First-principles data

At the RPBE level, the (10-10) surface of PdAuSn2 in P-3m1 shows a DFT-RPBE COOH adsorption energy of 0.06 eV.